Computed values

When orthorhombic Zr3O3N2 in Cmcm is calculated with r2SCAN+rVV10 with independent particles and HSE06's gap, at 589 nm, the birefringence at 589 nm (if below the direct band gap) is 0.341 and the real part of the refractive index at 589 nm (provided the direct gap exceeds the photon energy) is 2.30.
When lime (CaO) is calculated with r2SCAN with independent particles and HSE06's gap, at 589 nm, the birefringence at 589 nm (if below the direct band gap) is 0.000 and the real part of the refractive index at 589 nm (provided the direct gap exceeds the photon energy) is 1.84.
When triclinic CuV2O6 in P-1 is calculated with r2SCAN+U with independent particles and r2SCAN+U's gap, at 589 nm, the birefringence at 589 nm (if below the direct band gap) is 0.361 and the real part of the refractive index at 589 nm (provided the direct gap exceeds the photon energy) is 2.62.
When monoclinic Ba2Cr2Ti4O13 in C2/m is calculated with r2SCAN+U with independent particles and r2SCAN+U's gap, at 589 nm, the birefringence at 589 nm (if below the direct band gap) is 0.166 and the real part of the refractive index at 589 nm (provided the direct gap exceeds the photon energy) is 2.37.
When tetragonal TiGeO4 in I41md is calculated with r2SCAN with independent particles and HSE06's gap, at 589 nm, the birefringence at 589 nm (if below the direct band gap) is 0.141 and the real part of the refractive index at 589 nm (provided the direct gap exceeds the photon energy) is 2.28.
We ran r2SCAN with independent particles and HSE06's gap, at 589 nm on hexagonal ScGaO3 in P63cm and found that its birefringence at 589 nm (if below the direct band gap) is 0.021 and its real part of the refractive index at 589 nm (provided the direct gap exceeds the photon energy) is 2.00.
We ran r2SCAN with independent particles and HSE06's gap, at 589 nm on Cs2P2S6 in Immm and found that its birefringence at 589 nm (if below the direct band gap) is 0.230 and its real part of the refractive index at 589 nm (provided the direct gap exceeds the photon energy) is 2.12.
We ran r2SCAN with independent particles and HSE06's gap, at 589 nm on Mg2ZnS3 in Cc and found that its birefringence at 589 nm (if below the direct band gap) is 0.006 and its real part of the refractive index at 589 nm (provided the direct gap exceeds the photon energy) is 2.13.
We ran r2SCAN+rVV10 with independent particles and HSE06's gap, at 589 nm on chalcopyrite AgAlTe2 and found that its birefringence at 589 nm (if below the direct band gap) is 0.026 and its real part of the refractive index at 589 nm (provided the direct gap exceeds the photon energy) is 3.07.
When orthorhombic MgGa2GeN4 in Pmn21 is calculated with r2SCAN with independent particles and G0W0's gap, at 589 nm, the birefringence at 589 nm (if below the direct band gap) is 0.017 and the real part of the refractive index at 589 nm (provided the direct gap exceeds the photon energy) is 2.18.
We ran r2SCAN with independent particles and HSE06's gap, at 589 nm on rhombohedral ZnMnO3 in R-3 and found that its birefringence at 589 nm (if below the direct band gap) is 0.110 and its real part of the refractive index at 589 nm (provided the direct gap exceeds the photon energy) is 2.57.
When double perovskite Ca2AlNbO6 is calculated with r2SCAN with independent particles and HSE06's gap, at 589 nm, the birefringence at 589 nm (if below the direct band gap) is 0.012 and the real part of the refractive index at 589 nm (provided the direct gap exceeds the photon energy) is 2.08.